DFT results

PET-MAD-S 1.6 (machine-learned potential) gives ordered Cs$_{0.5}$Rb$_{0.5}$LiSe in P4mm a G$_{Hill}$ of 12.70 GPa, a Young's modulus (Voigt–Reuss–Hill average) of 31.66 GPa, an elastic stiffness c11 of 42.70 GPa, an elastic stiffness c12 of 9.28 GPa, an elastic stiffness c13 of 14.01 GPa and an elastic stiffness c33 of 28.92 GPa.